Simulation summary

Formula	Case	Functional	Remark	Result
α-PbO2-type TiO2 with 2 Zr substituted for Ti per 8 formula units	one quasi-random cell, stress-free, space group Pc	r2SCAN+rVV10	not checked against measurements; the α-PbO2-type cell's phonons weren't tested	average Ti bond length 1.939 Å; ECN of Ti 5.4; average Zr bond length 2.079 Å; ECN of Zr 5.7
Hf-doped anatase TiO2 (1 Hf replacing Ti per 8 f.u.)	sp. gr. P-42m, zero applied stress	r2SCAN+rVV10	not checked against measurements	average Ti bond length 1.949 Å; ECN of Ti 5.9; average Hf bond length 2.047 Å; ECN of Hf 5.9
anatase TiO2 with 2 Mg for Ti and 4 Ta for Ti in 12 formula units	lowest arrangement found, stress-free, space group P-1	r2SCAN+rVV10	not checked against measurements	average Ti bond length 1.952 Å; shortest nearest-neighbour bond length at Ti sites 1.883 Å; ECN of Ti 5.9; greatest distance of any Ti atom from its ideal site 0.06 Å; average Ta bond length 1.970 Å; shortest nearest-neighbour bond length at Ta sites 1.917 Å
superlattice built from repeated rutile TiO2/GeO2 (100) bilayers	alternating 3 and 3 cation layers, stress-free, space group P2/m	r2SCAN+rVV10	not checked against measurements	average Ti bond length 1.945 Å; shortest nearest-neighbour bond length at Ti sites 1.920 Å; ECN of Ti 6; greatest distance of any Ti atom from its ideal site 0.09 Å; average Ge bond length 1.897 Å; shortest nearest-neighbour bond length at Ge sites 1.893 Å
anatase TiO2 co-doped with 1 Dy on Ti and 1 F on O sites per 8 formula units	lowest-energy configuration found, relaxed to zero stress, space group Cm	r2SCAN+rVV10	not checked against measurements; the anatase cell is probably only metastable	average Ti bond length 1.937 Å; shortest nearest-neighbour bond length at Ti sites 1.856 Å; ECN of Ti 5.8; greatest distance of any Ti atom from its ideal site 0.28 Å; average Dy bond length 2.219 Å; shortest nearest-neighbour bond length at Dy sites 2.129 Å
Y-doped, O-deficient anatase TiO2 (4 Y_Ti + 2 V_O in 8 f.u.)	lowest in energy of the arrangements tried, relaxed to σij = 0, C2/c space group	r2SCAN+rVV10	not checked against measurements; the anatase cell is probably only metastable; the anatase cell is partly reconstructed	average Ti bond length 1.824 Å; ECN of Ti 4; average Y bond length 2.258 Å; ECN of Y 5.9
anatase TiO2 with 2 Ga for Ti and 1 O vacancy in 12 formula units	lowest arrangement found, stress-free, space group C2/m	r2SCAN+rVV10	not checked against measurements	average Ti bond length 1.932 Å; ECN of Ti 5.7; average Ga bond length 1.903 Å; ECN of Ga 4.8
TiO2 in the rutile structure	coherent (101) epilayer on IrO2 substrate, SG P21/c	r2SCAN+rVV10	not checked against measurements	average Ti bond length 1.949 Å; shortest nearest-neighbour bond length at Ti sites 1.942 Å; ECN of Ti 6; greatest distance of any Ti atom from its ideal site 0.00 Å; greatest distance of any O atom from its ideal site 0.06 Å
anatase TiO2 with 2 Ge for Ti in 8 formula units	one quasi-random cell, stress-free, space group C2/m	r2SCAN+rVV10	not checked against measurements	average Ti bond length 1.943 Å; shortest nearest-neighbour bond length at Ti sites 1.915 Å; ECN of Ti 6; greatest distance of any Ti atom from its ideal site 0.03 Å; average Ge bond length 1.894 Å; shortest nearest-neighbour bond length at Ge sites 1.883 Å
superlattice built from repeated rutile TiO2/ZrO2 (001) bilayers	5 and 1 cation planes in turn, stress-free, space group Cmcm	r2SCAN+rVV10	not checked against measurements; the rutile cell can't hold a distortion that may lower it	average Ti bond length 1.954 Å; shortest nearest-neighbour bond length at Ti sites 1.890 Å; ECN of Ti 5.8; greatest distance of any Ti atom from its ideal site 0.15 Å; average Zr bond length 2.078 Å; shortest nearest-neighbour bond length at Zr sites 2.073 Å
TiO2 in the α-PbO2 structure with 2 Ti replaced by B and 1 oxygen vacancy in a cell of 8 formula units	minimum-energy configuration among those examined, symmetry P1, at zero applied stress	r2SCAN+rVV10	not checked against measurements; the α-PbO2-type cell is probably only metastable; the α-PbO2-type cell is partly reconstructed; the α-PbO2-type cell's phonons weren't tested	average Ti bond length 1.919 Å; ECN of Ti 5.2; average B bond length 1.426 Å; ECN of B 3.4
anatase-type TiO2 containing 1 interstitial H and 1 Ti-site B for every 8 formula units	minimum-energy configuration among those examined, symmetry P1, at zero applied stress	r2SCAN+rVV10	not checked against measurements	average Ti bond length 1.936 Å; ECN of Ti 5.6; average B bond length 1.377 Å; ECN of B 3; average H bond length 0.988 Å; ECN of H 1
brookite TiO2 with 3 Hf for Ti in 8 formula units	one quasi-random cell, stress-free, space group P1	r2SCAN+rVV10	not checked against measurements; the brookite cell's phonons weren't tested	average Ti bond length 1.953 Å; ECN of Ti 5.7; average Hf bond length 2.064 Å; ECN of Hf 5.9
anatase TiO2 co-doped with 2 Sc and 1 Mo on Ti sites per 8 formula units	lowest-energy configuration found, relaxed to zero stress, space group Cm	r2SCAN+rVV10	not checked against measurements	average Ti bond length 1.947 Å; shortest nearest-neighbour bond length at Ti sites 1.841 Å; ECN of Ti 5.8; greatest distance of any Ti atom from its ideal site 0.13 Å; average Sc bond length 2.066 Å; shortest nearest-neighbour bond length at Sc sites 2.023 Å
rutile-structured TiO2 with 2 boron substituted for titanium and 1 missing oxygen atom per 16 formula units	minimum-energy configuration among those examined, symmetry P1, at zero applied stress	r2SCAN+rVV10	not checked against measurements	average Ti bond length 1.935 Å; shortest nearest-neighbour bond length at Ti sites 1.744 Å; ECN of Ti 5.5; greatest distance of any Ti atom from its ideal site 0.28 Å; average B bond length 1.389 Å; shortest nearest-neighbour bond length at B sites 1.377 Å
anatase-type TiO2 containing 1 oxygen vacancy and 2 Ti-site Bi for every 16 formula units	lowest in energy of the arrangements tried, relaxed to σij = 0, P-1 space group	r2SCAN+rVV10	not checked against measurements; the anatase cell is partly reconstructed	average Ti bond length 1.937 Å; ECN of Ti 5.6; average Bi bond length 2.226 Å; ECN of Bi 5
TiO2 in the α-PbO2 structure with 2 Ti replaced by Lu and 1 oxygen vacancy in a cell of 16 formula units	minimum-energy configuration among those examined, symmetry P1, at zero applied stress	r2SCAN+rVV10	not checked against measurements; the α-PbO2-type cell is partly reconstructed; the α-PbO2-type cell's phonons weren't tested	average Ti bond length 1.928 Å; ECN of Ti 5.3; average Lu bond length 2.206 Å; ECN of Lu 6.1
Zr-doped rutile TiO2 (1 Zr replacing Ti in 8 formula units)	C2/m phase, (110) film, biaxial strain of 0%	r2SCAN+rVV10	not checked against measurements; for one orientation of the dopants	average Ti bond length 1.953 Å; shortest nearest-neighbour bond length at Ti sites 1.873 Å; ECN of Ti 5.8; greatest distance of any Ti atom from its ideal site 0.15 Å; average Zr bond length 2.072 Å; shortest nearest-neighbour bond length at Zr sites 2.060 Å
rutile TiO2 with 1 Ti replaced by Sc and 1 by Ta in a supercell of 8 formula units	lowest-energy configuration found, relaxed to zero stress, space group Cm	r2SCAN+rVV10	not checked against measurements; functionals give different space groups	average Ti bond length 1.954 Å; shortest nearest-neighbour bond length at Ti sites 1.861 Å; ECN of Ti 5.8; greatest distance of any Ti atom from its ideal site 0.13 Å; average Sc bond length 2.072 Å; shortest nearest-neighbour bond length at Sc sites 2.062 Å
Ge-doped anatase TiO2 (1 Ge replacing Ti per 16 f.u.)	sp. gr. P-4m2, zero applied stress	r2SCAN+rVV10	not checked against measurements	average Ti bond length 1.944 Å; shortest nearest-neighbour bond length at Ti sites 1.918 Å; ECN of Ti 6; greatest distance of any Ti atom from its ideal site 0.04 Å; average Ge bond length 1.897 Å; shortest nearest-neighbour bond length at Ge sites 1.892 Å
TiO2:Al,P (α-PbO2 type, 1 Al_Ti + 1 P_Ti per 16 f.u.)	minimum-energy configuration among those examined, symmetry P1, at zero applied stress	r2SCAN+rVV10	not checked against measurements; the α-PbO2-type cell's phonons weren't tested	average Ti bond length 1.937 Å; ECN of Ti 5.5; average P bond length 1.725 Å; ECN of P 5.8; average Al bond length 1.901 Å; ECN of Al 5.9
TiO2 in the rutile structure	C2/c phase, (111) film under 25% of the coherent epitaxial strain for MoO2	r2SCAN+rVV10	not checked against measurements	average Ti bond length 1.955 Å; shortest nearest-neighbour bond length at Ti sites 1.883 Å; ECN of Ti 5.9; greatest distance of any Ti atom from its ideal site 0.11 Å; greatest distance of any O atom from its ideal site 0.00 Å
anatase-type TiO2 containing 1 interstitial H and 1 Ti-site Y for every 16 formula units	lowest-energy configuration found, zero stress, space group Pm	r2SCAN+rVV10	not checked against measurements	average Ti bond length 1.944 Å; ECN of Ti 5.8; average Y bond length 2.179 Å; ECN of Y 5.9; average H bond length 0.972 Å; ECN of H 1
rutile TiO2 with 2 Sc for Ti and 1 O vacancy in 8 formula units	lowest arrangement found, (001) film at 0% biaxial strain, space group Imm2	r2SCAN+rVV10	not checked against measurements	average Ti bond length 1.913 Å; shortest nearest-neighbour bond length at Ti sites 1.762 Å; ECN of Ti 5.2; greatest distance of any Ti atom from its ideal site 0.41 Å; average Sc bond length 2.101 Å; shortest nearest-neighbour bond length at Sc sites 2.078 Å
Si-doped anatase TiO2 (1 Si replacing Ti per 8 f.u.)	P-42m phase, (001) film, biaxial strain of 0%	r2SCAN+rVV10	not checked against measurements	average Ti bond length 1.940 Å; shortest nearest-neighbour bond length at Ti sites 1.915 Å; ECN of Ti 5.9; greatest distance of any Ti atom from its ideal site 0.07 Å; average Si bond length 1.801 Å; shortest nearest-neighbour bond length at Si sites 1.775 Å
superlattice built from repeated rutile TiO2/SiO2 (110) bilayers	2 and 2 cation planes in turn, stress-free, space group Pmma	r2SCAN+rVV10	not checked against measurements	average Ti bond length 1.905 Å; shortest nearest-neighbour bond length at Ti sites 1.869 Å; ECN of Ti 5.9; greatest distance of any Ti atom from its ideal site 0.10 Å; average Si bond length 1.827 Å; shortest nearest-neighbour bond length at Si sites 1.773 Å
anatase TiO2 co-doped with 2 Ga and 1 W on Ti sites per 8 formula units	lowest-energy configuration found, relaxed to zero stress, space group Cm	r2SCAN+rVV10	not checked against measurements	average Ti bond length 1.943 Å; ECN of Ti 5.8; average Ga bond length 1.968 Å; ECN of Ga 5.9; average W bond length 1.906 Å; ECN of W 5.9
brookite TiO2:Te (3 Te_Ti in 8 f.u.)	one SQS realization, zero-stress geometry, s.g. P1	r2SCAN+rVV10	not checked against measurements; the brookite cell's phonons weren't tested	average Ti bond length 1.942 Å; ECN of Ti 5.6; average Te bond length 1.939 Å; ECN of Te 3.5
(001) TiO2/ZrO2 SL (anatase)	3/1 cation-layer period, stress-free, C2 symmetry	r2SCAN+rVV10	not checked against measurements; its symmetry isn't settled	average Ti bond length 1.954 Å; shortest nearest-neighbour bond length at Ti sites 1.870 Å; ECN of Ti 5.9; greatest distance of any Ti atom from its ideal site 0.17 Å; average Zr bond length 2.053 Å; shortest nearest-neighbour bond length at Zr sites 2.013 Å
anatase TiO2 co-doped with 1 Mg and 1 W on Ti sites per 8 formula units	lowest in energy of the arrangements tried, relaxed to σij = 0, P-42m space group	r2SCAN+rVV10	not checked against measurements	average Ti bond length 1.945 Å; shortest nearest-neighbour bond length at Ti sites 1.865 Å; ECN of Ti 5.9; greatest distance of any Ti atom from its ideal site 0.08 Å; average Mg bond length 2.034 Å; shortest nearest-neighbour bond length at Mg sites 2.015 Å
anatase TiO2 with 1 Be for Ti and 1 W for Ti in 8 formula units	lowest arrangement found, stress-free, space group P1	r2SCAN+rVV10	not checked against measurements	average Ti bond length 1.940 Å; shortest nearest-neighbour bond length at Ti sites 1.795 Å; ECN of Ti 5.8; greatest distance of any Ti atom from its ideal site 0.12 Å; average Be bond length 1.574 Å; shortest nearest-neighbour bond length at Be sites 1.551 Å
rutile TiO2 with 1 Ti replaced by Sc and 1 by Sb in a supercell of 8 formula units	lowest in energy of the arrangements tried, relaxed to σij = 0, C2/m space group	r2SCAN+rVV10	not checked against measurements	average Ti bond length 1.951 Å; shortest nearest-neighbour bond length at Ti sites 1.852 Å; ECN of Ti 5.8; greatest distance of any Ti atom from its ideal site 0.11 Å; average Sb bond length 1.988 Å; shortest nearest-neighbour bond length at Sb sites 1.977 Å